Calculated properties

When HCl-induced splitting of Si(OSiH$_{3}$)F$_{2}$-OSiH$_{3}$ (SiO$_{2}$ model cluster) at its Si–O bond under aqueous conditions (3 further explicit waters, etchant at 1 mol/L, its parts already together, a second alternative to the lowest path found, associative path) is calculated with PBE0-D3(BJ)/SMD//B3LYP-D4 (remark: this method missed its lab check), the Gibbs energy barrier at 25 °C (largest rise from the reactants or any minimum reached first) is 105.4 kJ/mol.
When Mo-O bond breaking by HF(aq) plus H$_{3}$O⁺(aq) in MoO$_{3}$ modeled as a MoO$_{2}$(OH)-OMoO$_{2}$OH cluster (3 extra explicit H2O, [preassociated etchant] = 1 M, via initial coordination of the entering group to the metal) is calculated with r2SCAN-D4/SMD//B3LYP-D4 (remark: this method missed its lab check; rough, as its top isn't a saddle; B3LYP-D4 and ωB97M-V disagree, so the saddle may be misplaced; the metal has fewer neighbors than in many solids, so may react far more easily than its film; the metal may hold too few waters; ωB97M-V's barriers on metals are below measured ones; forms with a further bridge, which can be much lower, were left out), the Gibbs energy barrier at 25 °C (largest rise from the reactants or any minimum reached first) is 29.0 kJ/mol and the log10 of the Eyring rate per bond in s⁻¹ (25 °C, 1 mol/L of preassociated etchant) is 7.7.
When the aqueous oxidation of the Ge-H bond of GeF3-H by H2O2 (3 further explicit waters, etchant at 1 mol/L, multistep oxidation) is calculated with ωB97M-V/C-PCM//B3LYP-D4 (remark: this method missed its lab check; probably too high, as this functional overestimates saddles with a long O-O bond; ωB97M-V's barriers for Ge and SiGe are far above those from measured etch rates), the Gibbs energy barrier at 25 °C (largest rise from the reactants or any minimum reached first) is 103.4 kJ/mol and the log10 of the Eyring rate per bond in s⁻¹ (25 °C, 1 mol/L of etchant) is -5.3.
When Si-Si bond oxidation by H$_{2}$SO$_{5}$ in water (silicon cluster model Si(SiH$_{3}$)(OH)$_{2}$-SiH$_{3}$) (3 additional explicit water molecules, 1 M preassociated etchant, single-step oxidation) is calculated with LC-ωPBE-D3(BJ)/SMD//B3LYP-D4 (remark: this method missed its lab check; B3LYP-D4 and ωB97M-V disagree, so the saddle may be misplaced), the Gibbs energy barrier at 25 °C (largest rise from the reactants or any minimum reached first) is 146.1 kJ/mol and the log10 of the Eyring rate per bond in s⁻¹ (25 °C, 1 mol/L of preassociated etchant) is -12.8.
We ran ωB97M-V/SMD//B3LYP-D4 on the aqueous cleavage of the Si-Ge bond of Si(GeH3)2(OH)-GeH3 (a cluster model of SiGe) by water (3 further explicit waters, in pure water, associative path) (remark: this method missed its lab check; a lower path may exist; ωB97M-V's barriers for Ge and SiGe are far above those from measured etch rates) and found that its Gibbs energy barrier at 25 °C (largest rise from the reactants or any minimum reached first) is 94.1 kJ/mol and its log10 of the Eyring rate per bond in s⁻¹ (25 °C, in pure water) is -3.7.
We ran r2SCAN-D4/SMD//B3LYP-D4 on HCl-induced splitting of TiF$_{3}$-OTi(OH)$_{3}$ (TiO$_{2}$ model cluster) at its Ti–O bond under aqueous conditions (3 extra explicit H2O, [preassociated etchant] = 1 M, via initial coordination of the entering group to the metal) (remark: this method missed its lab check; the metal has fewer neighbors than in many solids, so may react far more easily than its film; the metal may hold too few waters; ωB97M-V's barriers on metals are below measured ones; forms with a further bridge, which can be much lower, were left out) and found that its Gibbs energy barrier at 25 °C (largest rise from the reactants or any minimum reached first) is 53.2 kJ/mol and its log10 of the Eyring rate per bond in s⁻¹ (25 °C, 1 mol/L of preassociated etchant) is 3.5.
We ran r2SCAN-D4/SMD//B3LYP-D4 on the aqueous cleavage of the Si-H bond of Si(SiH3)(PH2)(OH)-H (a cluster model of silicon with phosphorus) by HF (3 additional explicit water molecules, 1 M etchant, associative pathway, not the lowest path found) (remark: this method missed its lab check; a structure keeps a stray imaginary mode) and found that its Gibbs energy barrier at 25 °C (largest rise from the reactants or any minimum reached first) is 52.7 kJ/mol.
When the aqueous cleavage of the Si-O bond of Si(OH)F2-OSiH3 (a cluster model of SiO2) by water (helped by acetic acid) (3 additional explicit water molecules, 1 M etchant, associative mechanism) is calculated with r2SCAN-D4/SMD//B3LYP-D4 (remark: this method missed its lab check), the Gibbs energy barrier at 25 °C (largest rise from the reactants or any minimum reached first) is 34.9 kJ/mol and the log10 of the Eyring rate per bond in s⁻¹ (25 °C, 1 mol/L of etchant) is 6.7.
We ran ωB97M-V/SMD//B3LYP-D4 on HF-induced splitting of In(OH)$_{2}$(H$_{2}$O)-OIn(OH)$_{2}$(H$_{2}$O) (In$_{2}$O$_{3}$ model cluster) at its In–O bond under aqueous conditions (3 additional explicit water molecules, 1 M etchant, pathway in which the metal first binds the incoming group) (remark: this method missed its lab check; the metal has fewer neighbors than in many solids, so may react far more easily than its film; the metal may hold too few waters; ωB97M-V's barriers on metals are below measured ones; forms with a further bridge, which can be much lower, were left out) and found that its Gibbs energy barrier at 25 °C (largest rise from the reactants or any minimum reached first) is 58.1 kJ/mol and its log10 of the Eyring rate per bond in s⁻¹ (25 °C, 1 mol/L of etchant) is 2.6.
We ran ωB97M-V/SMD//B3LYP-D4 on the aqueous cleavage of the Si-C bond of Si(OH)3-CH2SiH3 (a cluster model of SiC or SiCO) by two HF (3 further explicit waters, etchant at 1 mol/L, its parts already together, a second alternative to the lowest path found, direct path with no adduct) (remark: this method missed its lab check) and found that its Gibbs energy barrier at 25 °C (largest rise from the reactants or any minimum reached first) is 168.9 kJ/mol.
We ran LC-ωPBE-D3(BJ)/SMD//B3LYP-D4 on the oxidative reaction of the HO$_{2}$⁻ ion with the Ge–Ge linkage of Ge(GeH$_{3}$)$_{2}$(OH)–GeH$_{3}$ (a molecular model of germanium) in aqueous medium (1 M etchant, 3 extra explicit solvent waters, competing path to the lowest found, oxidation in multiple steps) (remark: this method missed its lab check; rough, as a constrained structure stands in for a saddle; ωB97M-V's barriers for Ge and SiGe are far above those from measured etch rates) and found that its Gibbs energy barrier at 25 °C (largest rise from the reactants or any minimum reached first) is 109.3 kJ/mol.
When the cleavage of the Si–Cl bond in Si(OH)$_{3}$-Cl by aqueous HF (with 3 extra water molecules treated explicitly, 1 mol L⁻¹ etchant, direct pathway involving no adduct) is calculated with PBE0-D3(BJ)/SMD//B3LYP-D4 (remark: this method missed its lab check), the Gibbs energy barrier at 25 °C (largest rise from the reactants or any minimum reached first) is 49.0 kJ/mol and the log10 of the Eyring rate per bond in s⁻¹ (25 °C, 1 mol/L of etchant) is 4.2.
We ran r2SCAN-D4/SMD//B3LYP-D4 on Sn–O bond cleavage in Sn(CH$_{3}$)(OH)$_{2}$-OSn(OH)$_{2}$CH$_{3}$ (tin-oxo photoresist cluster model) by NH$_{3}$ in aqueous solution (3 additional explicit water molecules, 1 M etchant, alternative to the lowest pathway found, incoming group binds to the metal first) (remark: this method missed its lab check; the metal has fewer neighbors than in many solids, so may react far more easily than its film; the metal may hold too few waters; ωB97M-V's barriers on metals are below measured ones; forms with a further bridge, which can be much lower, were left out) and found that its Gibbs energy barrier at 25 °C (largest rise from the reactants or any minimum reached first) is 26.9 kJ/mol.
When the aqueous cleavage of the In-As bond of In(OH)2(H2O)-AsH2 (a cluster model of InAs) by OH⁻ (3 further explicit waters, etchant at 1 mol/L, an alternative to the lowest path found, hydrolysis) is calculated with PBE0-D3(BJ)/SMD//B3LYP-D4 (remark: this method missed its lab check; the metal has fewer neighbors than in many solids, so may react far more easily than its film; the metal may hold too few waters; ωB97M-V's barriers on metals are below measured ones), the Gibbs energy barrier at 25 °C (largest rise from the reactants or any minimum reached first) is 111.1 kJ/mol.
When hydrolytic cleavage of the tantalum–oxygen bond of the Ta$_{2}$O$_{5}$ model compound TaO(OH)$_{2}$-OTaO(OH)$_{2}$ by H2O in an aqueous medium (hydrolysis in pure water, 3 additional explicit water molecules) is calculated with ωB97M-V/C-PCM//B3LYP-D4 (remark: this method missed its lab check; the metal has fewer neighbors than in many solids, so may react far more easily than its film; the metal may hold too few waters; ωB97M-V's barriers on metals are below measured ones; forms with a further bridge, which can be much lower, were left out), the Gibbs energy barrier at 25 °C (largest rise from the reactants or any minimum reached first) is 90.2 kJ/mol and the log10 of the Eyring rate per bond in s⁻¹ (25 °C, in pure water) is -3.0.
We ran PBE0-D3(BJ)/SMD//B3LYP-D4 on the aqueous cleavage of the Al-O bond of [AlF2(H2O)3-OH2]⁺ by water (model with 3 extra explicit waters, water-for-water substitution in pure water) (remark: this method missed its lab check; ωB97M-V's barriers on metals are below measured ones) and found that its Gibbs energy barrier at 25 °C (largest rise from the reactants or any minimum reached first) is 30.3 kJ/mol and its log10 of the Eyring rate per bond in s⁻¹ (25 °C, in pure water) is 7.5.
We ran DLPNO-CCSD(T)/CBS//B3LYP-D4 plus ωB97M-V/SMD solvation on the aqueous-phase reaction of water with SiH$_{2}$(OSiH$_{3}$)–OSiH$_{3}$ (hydrogen silsesquioxane cluster model) that breaks the Si–O bond (in neat water with 3 additional explicit waters, associative route) (remark: this method missed its lab check) and found that its Gibbs energy barrier at 25 °C (largest rise from the reactants or any minimum reached first) is 86.8 kJ/mol and its log10 of the Eyring rate per bond in s⁻¹ (25 °C, in pure water) is -2.4.
We ran ωB97M-V/SMD//B3LYP-D4 on the hydrolysis of the Ge-Ge bond in GeH$_{2}$F-GeH$_{3}$ (a cluster model of germanium) in aqueous solution (alternative associative route rather than the lowest found, in neat water with 3 additional explicit waters) (remark: this method missed its lab check; rough, as a constrained structure stands in for a saddle; ωB97M-V's barriers for Ge and SiGe are far above those from measured etch rates) and found that its Gibbs energy barrier at 25 °C (largest rise from the reactants or any minimum reached first) is 156.2 kJ/mol.
We ran r2SCAN-D4/SMD//B3LYP-D4 on the HF-assisted reaction of H2O with SiH(SiH$_{3}$)$_{2}$-H (Si cluster model) that breaks the Si–H bond in aqueous solution (3 added explicit waters, c(etchant) = 1 mol/L, direct no-adduct path instead of the lowest path located) (remark: this method missed its lab check) and found that its Gibbs energy barrier at 25 °C (largest rise from the reactants or any minimum reached first) is 120.0 kJ/mol.
We ran LC-ωPBE-D3(BJ)/SMD//B3LYP-D4 on the aqueous cleavage of the Si-O bond of SiF3-OB(OH)2 (a cluster model of borosilicate glass) by acid hydrolysis with H3O⁺ (3 further explicit waters, etchant at 1 mol/L, an alternative to the lowest path found, associative path) (remark: this method missed its lab check; rough, as a constrained structure stands in for a saddle; probably too high, as the hydronium must stay beside the bond) and found that its Gibbs energy barrier at 25 °C (largest rise from the reactants or any minimum reached first) is 75.7 kJ/mol.
We ran ωB97M-V/SMD//B3LYP-D4 on the aqueous oxidation of the Si-H bond of SiH-H on an edge of a ten-atom cage cut from silicon and capped with H, as on a (100) face (a cluster model of silicon) by H2O2 (3 further explicit waters, etchant at 1 mol/L, an alternative to the lowest path found, one-step oxidation) (remark: this method missed its lab check; probably too high, as this functional overestimates saddles with a long O-O bond) and found that its Gibbs energy barrier at 25 °C (largest rise from the reactants or any minimum reached first) is 177.5 kJ/mol.
When the aqueous oxidation of the Si-Si bond of Si(GeH3)(SiH3)(OH)-SiH3 (a cluster model of SiGe) by H2O2 (3 further explicit waters, etchant at 1 mol/L, multistep oxidation) is calculated with ωB97M-V/SMD//B3LYP-D4 (remark: this method missed its lab check), the Gibbs energy barrier at 25 °C (largest rise from the reactants or any minimum reached first) is 105.9 kJ/mol, the log10 of the Eyring rate per bond in s⁻¹ (25 °C, 1 mol/L of etchant) is -5.8 and the log10 of the second-order Eyring rate constant per bond in L mol⁻¹ s⁻¹ (25 °C, dilute limit) is -5.8.
When the aqueous cleavage of the Si-Si bond of Si(SiH3)2(OH)-SiH3 (a cluster model of silicon) by HF2⁻ (4 further explicit waters, etchant at 1 mol/L, an alternative to the lowest path found, associative path) is calculated with ωB97M-V/SMD//B3LYP-D4 (remark: this method missed its lab check), the Gibbs energy barrier at 25 °C (largest rise from the reactants or any minimum reached first) is 76.5 kJ/mol.
We ran PBE0-D3(BJ)/SMD//B3LYP-D4 on HCl-induced splitting of Ge(OH)$_{3}$-OGeH$_{3}$ (GeO$_{2}$ model cluster) at its Ge–O bond under aqueous conditions (with 3 extra water molecules treated explicitly, 1 mol L⁻¹ preassembled etchant, via an associative pathway) (remark: this method missed its lab check) and found that its Gibbs energy barrier at 25 °C (largest rise from the reactants or any minimum reached first) is 31.2 kJ/mol and its log10 of the Eyring rate per bond in s⁻¹ (25 °C, 1 mol/L of preassociated etchant) is 7.3.